Relaxed structures from a DFT study of the reaction N2H4 → NHNH2* + H* (dissociative adsorption) on bare amorphous InGaZnO4

They can include metastable forms, forms that only their symmetry keeps from distorting, and reference structures, such as a clean host or a free molecule. Many lattices were held, and may come from another functional. Learned potentials proposed many of the starting structures, and made any amorphous part.

A slab (12 Ga, 10 H, 12 In, 2 N, 51 O and 12 Zn atoms), relaxed in r2SCAN+rVV10 with the first 49 atoms held:
99
Lattice="10.829 0 0 0.3179 10.7511 0 0 0 25" pbc="T T F"
H 6.159 1.301 6.038
H 9.985 6.903 6
O 6.706 1.677 6.732
H 1.831 8.44 6.737
O 10.09 6.826 6.95
O 8.868 9.608 7.05
H 6.772 5.285 7.134
O 2.513 8.651 7.381
H 3.297 10.146 7.561
Zn 3.717 7.121 7.902
Zn 6.086 3.032 8.03
O 6.423 4.947 7.963
O 2.601 5.678 8.016
In 7.698 0.346 8.124
Zn 0.766 6.134 8.088
Ga 9.493 8.29 8.071
O 3.888 10.652 8.162
O 5.386 7.717 8.442
O 4.489 2.702 9.114
O 0.259 7.92 9.051
O 1.716 3.176 9.243
Zn 1.709 9.127 9.236
Ga 4.83 9.322 9.173
O 7.258 2.042 9.269
In 2.622 1.39 9.402
H 9.552 5.044 9.396
O 10.501 5.272 9.447
O 6.345 10.305 9.376
O 8.415 7.617 9.45
In 3.377 4.463 9.578
In 6.727 6.307 9.645
O 9.246 10.389 9.787
O 0.994 0.127 9.881
O 3.435 8.629 10.243
In 5.629 1.426 10.6
O 8.09 4.944 10.619
O 4.987 5.459 10.582
Ga 10.218 0.599 10.681
O 9.913 2.411 10.734
Zn 8.079 2.971 10.749
In 10.23 7.105 10.838
In 7.68 9.351 10.783
In 0.573 3.853 10.89
O 3.678 0.929 11.12
O 2.184 5.177 11.183
Zn 4.381 7.154 11.381
O 6.287 7.765 11.385
O 6.467 2.804 11.964
Zn 2.419 8.977 11.968
O 6.584 0.076 12.013
O 0.617 8.417 11.993
O 10.404 5.518 12.2
O 8.835 8.312 12.178
O 1.552 2.452 12.329
Zn 5.665 4.537 12.34
Ga 8.662 5 12.423
O 10.027 0.321 12.55
Ga 2.95 1.25 12.832
O 3.283 7.281 12.965
Ga 7.16 7.531 13.124
Ga 10.211 9.277 13.091
In 2.411 5.334 13.232
O 7.122 5.671 13.182
O 8.934 3.386 13.292
O 3.054 10.177 13.262
In 10.711 2.164 13.584
In 6.504 1.207 13.68
O 4.267 4.501 13.699
O 4.415 1.61 13.932
Zn 4.054 8.521 14.316
O 5.965 8.511 14.291
O 8.489 7.762 14.523
O 1.093 4.453 14.587
O 1.48 1.389 14.778
O 10.792 9.528 14.851
Zn 1.905 10.28 14.852
O 6.518 2.882 15.042
Ga 4.599 3.177 14.957
Ga 8.265 3.401 15.057
O 7.869 10.723 15.168
O 9.611 2.176 15.475
Ga 7.336 8.998 15.489
Zn 0.988 7.962 15.708
O 2.658 8.706 15.673
Zn 9.413 0.278 15.778
O 8.902 4.952 15.884
Ga 10.813 4.964 15.915
Ga 8.757 6.843 16.111
O 10.638 6.755 16.402
In 1.838 2.379 16.548
O 3.686 3.146 16.499
O 7.736 8.049 17.022
O 0.611 3.977 17.358
H 0.627 9.99 17.45
N 10.605 0.111 17.529
H 10.771 3.437 17.807
N 0.646 1.213 17.925
H 10.274 10.707 18.302
H 1.16 0.895 18.744

A slab (12 Ga, 10 H, 12 In, 2 N, 51 O and 12 Zn atoms), relaxed in r2SCAN+rVV10 with the first 49 atoms held:
99
Lattice="10.829 0 0 0.3179 10.7511 0 0 0 25" pbc="T T F"
H 6.159 1.301 6.038
H 9.985 6.903 6
O 6.706 1.677 6.732
H 1.831 8.44 6.737
O 10.09 6.826 6.95
O 8.868 9.608 7.05
H 6.772 5.285 7.134
O 2.513 8.651 7.381
H 3.297 10.146 7.561
Zn 3.717 7.121 7.902
Zn 6.086 3.032 8.03
O 6.423 4.947 7.963
O 2.601 5.678 8.016
In 7.698 0.346 8.124
Zn 0.766 6.134 8.088
Ga 9.493 8.29 8.071
O 3.888 10.652 8.162
O 5.386 7.717 8.442
O 4.489 2.702 9.114
O 0.259 7.92 9.051
O 1.716 3.176 9.243
Zn 1.709 9.127 9.236
Ga 4.83 9.322 9.173
O 7.258 2.042 9.269
In 2.622 1.39 9.402
H 9.552 5.044 9.396
O 10.501 5.272 9.447
O 6.345 10.305 9.376
O 8.415 7.617 9.45
In 3.377 4.463 9.578
In 6.727 6.307 9.645
O 9.246 10.389 9.787
O 0.994 0.127 9.881
O 3.435 8.629 10.243
In 5.629 1.426 10.6
O 8.09 4.944 10.619
O 4.987 5.459 10.582
Ga 10.218 0.599 10.681
O 9.913 2.411 10.734
Zn 8.079 2.971 10.749
In 10.23 7.105 10.838
In 7.68 9.351 10.783
In 0.573 3.853 10.89
O 3.678 0.929 11.12
O 2.184 5.177 11.183
Zn 4.381 7.154 11.381
O 6.287 7.765 11.385
O 6.467 2.804 11.964
Zn 2.419 8.977 11.968
O 6.548 0.059 12.011
O 0.607 8.431 11.964
O 10.439 5.526 12.201
O 8.824 8.293 12.202
Zn 5.676 4.548 12.294
Ga 8.698 4.993 12.427
O 9.982 0.299 12.528
O 1.504 2.475 12.454
Ga 2.934 1.271 12.801
O 3.237 7.317 12.932
Ga 7.109 7.497 13.119
Ga 10.221 9.26 13.09
In 2.344 5.399 13.235
O 7.14 5.642 13.169
O 9.025 3.41 13.316
O 2.876 10.26 13.286
O 4.248 4.58 13.615
In 6.424 1.191 13.677
In 10.655 2.012 13.667
O 4.36 1.688 13.915
O 5.784 8.348 14.296
Zn 3.875 8.437 14.419
O 8.343 7.78 14.566
O 1.203 4.692 14.826
Ga 4.703 3.297 14.864
O 10.691 9.612 14.854
O 6.545 2.91 14.952
Zn 1.9 10.386 14.985
O 1.356 1.478 15.084
Ga 8.29 3.403 15.051
O 7.507 10.659 15.211
O 9.4 1.972 15.428
Ga 7.081 8.913 15.5
Zn 9.064 0.133 15.726
O 2.551 8.765 15.763
O 8.866 4.956 15.893
Ga 8.648 6.82 16.115
Zn 0.765 8.277 16.12
In 1.971 3.085 16.226
Ga 10.78 5.05 16.21
O 3.924 3.34 16.469
O 10.472 6.844 16.574
O 7.627 8.047 17.057
O 0.539 3.865 17.416
H 8.922 9.19 17.56
N 9.575 10.012 17.612
N 10.924 9.528 17.831
H 0.7 10.341 17.926
H 9.274 10.593 18.394
H 10.97 9.004 18.703

A slab (12 Ga, 10 H, 12 In, 2 N, 51 O and 12 Zn atoms), relaxed in r2SCAN+rVV10 with the first 49 atoms held:
99
Lattice="10.829 0 0 0.3179 10.7511 0 0 0 25" pbc="T T F"
H 6.159 1.301 6.038
H 9.985 6.903 6
O 6.706 1.677 6.732
H 1.831 8.44 6.737
O 10.09 6.826 6.95
O 8.868 9.608 7.05
H 6.772 5.285 7.134
O 2.513 8.651 7.381
H 3.297 10.146 7.561
Zn 3.717 7.121 7.902
Zn 6.086 3.032 8.03
O 6.423 4.947 7.963
O 2.601 5.678 8.016
In 7.698 0.346 8.124
Zn 0.766 6.134 8.088
Ga 9.493 8.29 8.071
O 3.888 10.652 8.162
O 5.386 7.717 8.442
O 4.489 2.702 9.114
O 0.259 7.92 9.051
O 1.716 3.176 9.243
Zn 1.709 9.127 9.236
Ga 4.83 9.322 9.173
O 7.258 2.042 9.269
In 2.622 1.39 9.402
H 9.552 5.044 9.396
O 10.501 5.272 9.447
O 6.345 10.305 9.376
O 8.415 7.617 9.45
In 3.377 4.463 9.578
In 6.727 6.307 9.645
O 9.246 10.389 9.787
O 0.994 0.127 9.881
O 3.435 8.629 10.243
In 5.629 1.426 10.6
O 8.09 4.944 10.619
O 4.987 5.459 10.582
Ga 10.218 0.599 10.681
O 9.913 2.411 10.734
Zn 8.079 2.971 10.749
In 10.23 7.105 10.838
In 7.68 9.351 10.783
In 0.573 3.853 10.89
O 3.678 0.929 11.12
O 2.184 5.177 11.183
Zn 4.381 7.154 11.381
O 6.287 7.765 11.385
O 6.467 2.804 11.964
Zn 2.419 8.977 11.968
O 6.543 0.055 12.012
O 0.611 8.427 11.966
O 10.441 5.529 12.203
O 8.826 8.295 12.196
Zn 5.677 4.548 12.294
O 1.515 2.465 12.439
Ga 8.694 5.009 12.42
O 9.992 0.298 12.532
Ga 2.939 1.259 12.805
O 3.247 7.316 12.942
Ga 7.1 7.504 13.13
Ga 10.222 9.254 13.09
In 2.351 5.396 13.237
O 7.135 5.647 13.169
O 9.011 3.411 13.278
O 2.898 10.244 13.294
In 10.665 2.037 13.648
O 4.252 4.575 13.617
In 6.427 1.188 13.674
O 4.362 1.683 13.92
O 5.807 8.359 14.336
Zn 3.89 8.445 14.43
O 8.362 7.766 14.552
O 1.203 4.624 14.801
O 6.548 2.903 14.949
Ga 4.709 3.294 14.864
O 10.683 9.595 14.86
Ga 8.286 3.416 15.016
Zn 1.886 10.359 14.978
O 1.352 1.451 15.07
O 7.537 10.661 15.206
O 9.421 2.015 15.401
Ga 7.14 8.91 15.527
Zn 9.078 0.163 15.664
O 2.543 8.753 15.773
O 8.875 4.946 15.877
Ga 8.702 6.813 16.097
In 1.992 3.043 16.213
Ga 10.788 4.982 16.195
Zn 0.762 8.279 16.164
O 3.936 3.336 16.472
O 10.527 6.78 16.543
O 7.751 8.068 17.068
O 0.531 3.782 17.398
H 10.621 0.504 17.614
N 10.105 10.67 17.608
H 9.591 8.761 17.762
N 10.475 9.291 17.832
H 9.167 0.263 18.34
H 10.838 9.166 18.776

A slab (12 Ga, 10 H, 12 In, 2 N, 51 O and 12 Zn atoms), relaxed in r2SCAN+rVV10 with the first 49 atoms held:
99
Lattice="10.829 0 0 0.3179 10.7511 0 0 0 25" pbc="T T F"
H 6.159 1.301 6.038
H 9.985 6.903 6
O 6.706 1.677 6.732
H 1.831 8.44 6.737
O 10.09 6.826 6.95
O 8.868 9.608 7.05
H 6.772 5.285 7.134
O 2.513 8.651 7.381
H 3.297 10.146 7.561
Zn 3.717 7.121 7.902
Zn 6.086 3.032 8.03
O 6.423 4.947 7.963
O 2.601 5.678 8.016
In 7.698 0.346 8.124
Zn 0.766 6.134 8.088
Ga 9.493 8.29 8.071
O 3.888 10.652 8.162
O 5.386 7.717 8.442
O 4.489 2.702 9.114
O 0.259 7.92 9.051
O 1.716 3.176 9.243
Zn 1.709 9.127 9.236
Ga 4.83 9.322 9.173
O 7.258 2.042 9.269
In 2.622 1.39 9.402
H 9.552 5.044 9.396
O 10.501 5.272 9.447
O 6.345 10.305 9.376
O 8.415 7.617 9.45
In 3.377 4.463 9.578
In 6.727 6.307 9.645
O 9.246 10.389 9.787
O 0.994 0.127 9.881
O 3.435 8.629 10.243
In 5.629 1.426 10.6
O 8.09 4.944 10.619
O 4.987 5.459 10.582
Ga 10.218 0.599 10.681
O 9.913 2.411 10.734
Zn 8.079 2.971 10.749
In 10.23 7.105 10.838
In 7.68 9.351 10.783
In 0.573 3.853 10.89
O 3.678 0.929 11.12
O 2.184 5.177 11.183
Zn 4.381 7.154 11.381
O 6.287 7.765 11.385
O 6.467 2.804 11.964
Zn 2.419 8.977 11.968
O 6.558 0.063 12.007
O 0.61 8.414 11.992
O 10.44 5.527 12.204
O 8.827 8.292 12.192
Zn 5.687 4.553 12.295
O 1.511 2.47 12.419
Ga 8.697 5.001 12.424
O 9.986 0.286 12.532
Ga 2.936 1.263 12.817
O 3.242 7.314 12.925
Ga 7.13 7.511 13.123
Ga 10.212 9.25 13.102
In 2.369 5.393 13.233
O 7.147 5.654 13.173
O 9.027 3.412 13.301
O 2.903 10.24 13.303
In 10.66 2.016 13.634
O 4.262 4.569 13.619
In 6.44 1.181 13.681
O 4.377 1.678 13.917
O 5.824 8.391 14.27
Zn 3.924 8.51 14.337
O 8.391 7.796 14.559
Ga 4.718 3.286 14.868
O 1.244 4.72 14.857
O 10.714 9.572 14.879
O 1.422 1.489 14.983
O 6.562 2.9 14.96
Ga 8.305 3.401 15.04
Zn 1.889 10.389 15.027
O 7.543 10.654 15.208
O 9.435 1.977 15.408
Ga 7.108 8.909 15.519
Zn 9.088 0.109 15.727
O 2.558 8.72 15.683
Zn 0.865 8.019 15.796
O 8.877 4.96 15.883
Ga 8.654 6.833 16.125
In 1.987 3.043 16.22
Ga 10.772 5.01 16.205
O 3.93 3.335 16.47
O 10.509 6.832 16.546
O 7.549 7.969 17.04
O 0.469 3.744 17.363
H 10.378 1.753 17.519
N 9.408 0.008 17.75
N 10.528 0.878 18.033
H 9.957 9.818 18.06
H 8.558 0.277 18.248
H 10.533 1.114 19.022

A slab (12 Ga, 10 H, 12 In, 2 N, 51 O and 12 Zn atoms), relaxed in r2SCAN+rVV10 with the first 49 atoms held:
99
Lattice="10.829 0 0 0.3179 10.7511 0 0 0 25" pbc="T T F"
H 6.159 1.301 6.038
H 9.985 6.903 6
O 6.706 1.677 6.732
H 1.832 8.44 6.737
O 10.09 6.826 6.95
O 8.868 9.608 7.05
H 6.772 5.285 7.134
O 2.513 8.651 7.381
H 3.297 10.146 7.561
Zn 3.717 7.121 7.902
Zn 6.086 3.032 8.03
O 6.423 4.947 7.963
O 2.601 5.678 8.016
In 7.698 0.346 8.124
Zn 0.766 6.134 8.088
Ga 9.493 8.29 8.071
O 3.888 10.652 8.162
O 5.386 7.717 8.442
O 4.489 2.702 9.114
O 0.259 7.92 9.051
O 1.716 3.176 9.243
Zn 1.709 9.127 9.236
Ga 4.83 9.322 9.173
O 7.258 2.042 9.269
In 2.622 1.39 9.402
H 9.552 5.044 9.396
O 10.501 5.272 9.447
O 8.415 7.617 9.45
O 6.345 10.305 9.376
In 3.377 4.463 9.578
In 6.727 6.307 9.645
O 9.246 10.39 9.787
O 0.994 0.127 9.881
O 3.435 8.628 10.243
In 5.629 1.426 10.6
O 8.09 4.944 10.619
O 4.987 5.459 10.582
Ga 10.218 0.599 10.681
O 9.913 2.411 10.734
Zn 8.079 2.971 10.749
In 10.23 7.105 10.838
In 7.68 9.351 10.783
In 0.573 3.853 10.89
O 3.678 0.929 11.12
O 2.184 5.177 11.183
Zn 4.381 7.154 11.381
O 6.286 7.765 11.385
O 6.467 2.804 11.964
Zn 2.419 8.978 11.968
O 6.547 0.059 12.012
O 0.607 8.432 11.963
O 10.439 5.526 12.201
O 8.822 8.292 12.203
Zn 5.675 4.547 12.296
Ga 8.697 4.995 12.426
O 9.981 0.3 12.527
O 1.502 2.473 12.452
Ga 2.933 1.27 12.801
O 3.235 7.319 12.93
Ga 7.103 7.497 13.121
Ga 10.22 9.261 13.088
In 2.343 5.403 13.235
O 7.139 5.642 13.169
O 9.026 3.413 13.316
O 2.875 10.26 13.289
O 4.246 4.581 13.615
In 6.42 1.189 13.679
In 10.652 2.013 13.666
O 4.357 1.691 13.915
O 5.775 8.345 14.297
Zn 3.865 8.446 14.417
O 8.334 7.779 14.57
O 1.203 4.698 14.829
Ga 4.701 3.299 14.865
O 10.683 9.612 14.854
O 6.543 2.911 14.951
Ga 8.288 3.403 15.05
Zn 1.888 10.388 14.985
O 1.354 1.481 15.083
O 7.493 10.656 15.216
O 9.392 1.967 15.424
Ga 7.069 8.909 15.504
Zn 9.049 0.13 15.723
O 2.541 8.769 15.764
O 8.862 4.956 15.895
Ga 8.641 6.819 16.118
Zn 0.756 8.277 16.122
In 1.97 3.089 16.226
Ga 10.776 5.05 16.211
O 3.923 3.345 16.471
O 10.466 6.843 16.577
O 7.62 8.046 17.062
O 0.539 3.866 17.418
H 8.92 9.192 17.564
N 9.568 10.018 17.61
N 10.922 9.546 17.825
H 0.694 10.365 17.892
H 9.266 10.603 18.388
H 10.983 9.045 18.71

A slab (12 Ga, 10 H, 12 In, 2 N, 51 O and 12 Zn atoms), relaxed in r2SCAN+rVV10 with the first 49 atoms held:
99
Lattice="10.829 0 0 0.3179 10.7511 0 0 0 25" pbc="T T F"
H 6.159 1.301 6.038
H 9.985 6.903 6
O 6.706 1.677 6.732
H 1.831 8.44 6.737
O 10.09 6.826 6.95
O 8.868 9.608 7.05
H 6.772 5.285 7.134
O 2.513 8.651 7.381
H 3.297 10.146 7.561
Zn 3.717 7.121 7.902
Zn 6.086 3.032 8.03
O 6.423 4.947 7.963
O 2.601 5.678 8.016
In 7.698 0.346 8.124
Zn 0.766 6.134 8.088
Ga 9.493 8.29 8.071
O 3.888 10.652 8.162
O 5.386 7.717 8.442
O 4.489 2.702 9.114
O 0.259 7.92 9.051
O 1.716 3.176 9.243
Zn 1.709 9.127 9.236
Ga 4.83 9.322 9.173
O 7.258 2.042 9.269
In 2.622 1.39 9.402
H 9.552 5.044 9.396
O 10.501 5.272 9.447
O 6.345 10.305 9.376
O 8.415 7.617 9.45
In 3.377 4.463 9.578
In 6.727 6.307 9.645
O 9.246 10.389 9.787
O 0.994 0.127 9.881
O 3.435 8.629 10.243
In 5.629 1.426 10.6
O 8.09 4.944 10.619
O 4.987 5.459 10.582
Ga 10.218 0.599 10.681
O 9.913 2.411 10.734
Zn 8.079 2.971 10.749
In 10.23 7.105 10.838
In 7.68 9.351 10.783
In 0.573 3.853 10.89
O 3.678 0.929 11.12
O 2.184 5.177 11.183
Zn 4.381 7.154 11.381
O 6.287 7.765 11.385
O 6.467 2.804 11.964
Zn 2.419 8.977 11.968
O 6.547 0.059 12.012
O 0.607 8.431 11.964
O 10.438 5.525 12.201
O 8.824 8.292 12.201
Zn 5.675 4.548 12.297
Ga 8.697 4.993 12.427
O 9.981 0.301 12.528
O 1.503 2.476 12.456
Ga 2.933 1.271 12.8
O 3.234 7.317 12.93
Ga 7.105 7.498 13.119
Ga 10.22 9.262 13.088
In 2.343 5.398 13.235
O 7.14 5.642 13.17
O 9.025 3.41 13.318
O 2.871 10.262 13.287
O 4.247 4.58 13.618
In 6.421 1.19 13.678
In 10.653 2.012 13.67
O 4.357 1.688 13.916
O 5.777 8.346 14.294
Zn 3.869 8.437 14.418
O 8.337 7.783 14.566
O 1.2 4.692 14.826
Ga 4.699 3.296 14.867
O 10.685 9.614 14.853
O 6.542 2.91 14.952
Zn 1.894 10.388 14.985
O 1.352 1.48 15.089
Ga 8.287 3.402 15.052
O 7.498 10.658 15.215
O 9.394 1.968 15.43
Ga 7.071 8.911 15.501
Zn 9.054 0.129 15.729
O 2.545 8.766 15.76
O 8.862 4.955 15.894
Ga 8.641 6.818 16.111
Zn 0.758 8.276 16.112
In 1.967 3.088 16.231
Ga 10.777 5.052 16.21
O 3.921 3.339 16.472
O 10.465 6.845 16.568
O 7.617 8.042 17.056
O 0.54 3.875 17.422
H 8.916 9.182 17.56
N 9.571 10.002 17.614
N 10.919 9.514 17.828
H 0.697 10.324 17.93
H 9.272 10.58 18.399
H 10.966 8.979 18.695

A slab (12 Ga, 10 H, 12 In, 2 N, 51 O and 12 Zn atoms), relaxed in r2SCAN+rVV10 with the first 49 atoms held:
99
Lattice="10.829 0 0 0.3179 10.7511 0 0 0 25" pbc="T T F"
H 6.159 1.301 6.038
H 9.985 6.903 6
O 6.706 1.677 6.732
H 1.831 8.44 6.737
O 10.09 6.826 6.95
O 8.868 9.608 7.05
H 6.772 5.285 7.134
O 2.513 8.651 7.381
H 3.297 10.146 7.561
Zn 3.717 7.121 7.902
Zn 6.086 3.032 8.03
O 6.423 4.947 7.963
O 2.601 5.678 8.016
In 7.698 0.346 8.124
Zn 0.766 6.134 8.088
Ga 9.493 8.29 8.071
O 3.888 10.652 8.162
O 5.386 7.717 8.442
O 4.489 2.702 9.114
O 0.259 7.92 9.051
O 1.716 3.176 9.243
Zn 1.709 9.127 9.236
Ga 4.83 9.322 9.173
O 7.258 2.042 9.269
In 2.622 1.39 9.402
H 9.552 5.044 9.396
O 10.501 5.272 9.447
O 6.345 10.305 9.376
O 8.415 7.617 9.45
In 3.377 4.463 9.578
In 6.727 6.307 9.645
O 9.246 10.389 9.787
O 0.994 0.127 9.881
O 3.435 8.629 10.243
In 5.629 1.426 10.6
O 8.09 4.944 10.619
O 4.987 5.459 10.582
Ga 10.218 0.599 10.681
O 9.913 2.411 10.734
Zn 8.079 2.971 10.749
In 10.23 7.105 10.838
In 7.68 9.351 10.783
In 0.573 3.853 10.89
O 3.678 0.929 11.12
O 2.184 5.177 11.183
Zn 4.381 7.154 11.381
O 6.287 7.765 11.385
O 6.467 2.804 11.964
Zn 2.419 8.977 11.968
O 6.547 0.059 12.01
O 0.607 8.432 11.962
O 10.438 5.525 12.199
O 8.825 8.294 12.2
Zn 5.676 4.548 12.297
O 1.506 2.47 12.445
Ga 8.697 4.992 12.427
O 9.982 0.3 12.529
Ga 2.936 1.269 12.804
O 3.236 7.316 12.93
Ga 7.109 7.497 13.117
Ga 10.222 9.26 13.09
In 2.348 5.397 13.236
O 7.14 5.642 13.168
O 9.024 3.409 13.316
O 2.886 10.255 13.289
O 4.25 4.578 13.617
In 6.429 1.191 13.676
In 10.658 2.016 13.662
O 4.364 1.687 13.914
O 5.79 8.353 14.293
Zn 3.88 8.448 14.406
O 8.347 7.776 14.562
O 1.2 4.681 14.821
Ga 4.705 3.295 14.867
O 10.697 9.608 14.854
O 6.549 2.909 14.952
Zn 1.902 10.385 14.988
O 1.368 1.479 15.072
Ga 8.293 3.4 15.054
O 7.522 10.659 15.206
O 9.411 1.973 15.43
Ga 7.09 8.915 15.495
Zn 9.078 0.133 15.728
O 2.56 8.766 15.762
O 8.868 4.955 15.894
Ga 8.655 6.819 16.11
Zn 0.777 8.27 16.115
In 1.972 3.081 16.228
Ga 10.782 5.045 16.21
O 3.924 3.344 16.47
O 10.479 6.84 16.566
O 7.638 8.05 17.053
O 0.548 3.871 17.423
H 8.912 9.186 17.546
N 9.577 10.001 17.611
N 10.915 9.49 17.842
H 0.698 10.289 17.991
H 9.276 10.576 18.396
H 10.93 8.927 18.691

A slab (12 Ga, 10 H, 12 In, 2 N, 51 O and 12 Zn atoms), relaxed in r2SCAN+rVV10 with the first 49 atoms held:
99
Lattice="10.829 0 0 0.3179 10.7511 0 0 0 25" pbc="T T F"
H 6.159 1.301 6.038
H 9.985 6.903 6
O 6.706 1.677 6.732
H 1.832 8.44 6.737
O 10.09 6.826 6.95
O 8.868 9.608 7.05
H 6.772 5.285 7.134
O 2.513 8.651 7.381
H 3.297 10.146 7.561
Zn 3.717 7.121 7.902
Zn 6.086 3.032 8.03
O 6.423 4.947 7.963
O 2.601 5.678 8.016
In 7.698 0.346 8.124
Zn 0.766 6.134 8.088
Ga 9.493 8.29 8.071
O 3.888 10.652 8.162
O 5.386 7.717 8.442
O 4.489 2.702 9.114
O 0.259 7.92 9.051
O 1.716 3.176 9.243
Zn 1.709 9.127 9.236
Ga 4.83 9.322 9.173
O 7.258 2.042 9.269
In 2.622 1.39 9.402
H 9.552 5.044 9.396
O 10.501 5.272 9.447
O 8.415 7.617 9.45
O 6.345 10.305 9.376
In 3.377 4.463 9.578
In 6.727 6.307 9.645
O 9.246 10.39 9.787
O 0.994 0.127 9.881
O 3.435 8.628 10.243
In 5.629 1.426 10.6
O 8.09 4.944 10.619
O 4.987 5.459 10.582
Ga 10.218 0.599 10.681
O 9.913 2.411 10.734
Zn 8.079 2.971 10.749
In 10.23 7.105 10.838
In 7.68 9.351 10.783
In 0.573 3.853 10.89
O 3.678 0.929 11.12
O 2.184 5.177 11.183
Zn 4.381 7.154 11.381
O 6.286 7.765 11.385
O 6.467 2.804 11.964
Zn 2.419 8.978 11.968
O 0.615 8.433 11.947
O 6.564 0.058 12.012
O 10.442 5.533 12.201
O 8.83 8.288 12.191
O 1.518 2.421 12.338
Zn 5.7 4.559 12.287
Ga 8.7 5.008 12.419
O 9.977 0.283 12.524
Ga 2.929 1.238 12.872
O 3.261 7.334 12.919
Ga 7.167 7.522 13.12
Ga 10.229 9.24 13.084
In 2.387 5.422 13.229
O 7.154 5.665 13.176
O 9.022 3.405 13.263
O 2.886 10.186 13.416
In 10.687 2.029 13.579
O 4.27 4.554 13.606
In 6.497 1.182 13.677
O 4.423 1.647 13.914
Zn 4.018 8.632 14.181
O 5.897 8.459 14.251
O 8.436 7.786 14.571
O 1.565 1.54 14.838
Ga 4.757 3.271 14.848
O 1.241 4.728 14.812
O 10.745 9.568 14.822
O 6.603 2.89 14.957
Ga 8.347 3.403 15.02
Zn 1.804 10.424 15.193
O 7.642 10.671 15.237
O 9.514 2.008 15.364
Ga 7.185 8.925 15.52
Zn 9.168 0.158 15.744
O 2.693 8.487 15.698
O 8.911 4.951 15.868
In 2.022 3.093 16.136
Ga 8.652 6.804 16.142
Ga 10.81 5.04 16.2
Zn 0.628 8.375 16.297
O 3.966 3.356 16.448
H 3.17 8.379 16.531
O 10.491 6.825 16.617
O 7.513 7.931 17.03
N 1.012 10.114 17.184
O 0.543 3.765 17.338
N 10.31 0.122 17.461
H 10.527 1.117 17.585
H 1.62 10.174 17.999
H 10.183 10.539 18.314
